DFT results

We ran r²SCAN on Cd4GeS6 in Cc, no. 9 and found that its E_form is -0.70 eV per atom. When La3MgN in Pm-3m, no. 221 is calculated with r²SCAN+rVV10, the E_form is -0.73 eV per atom.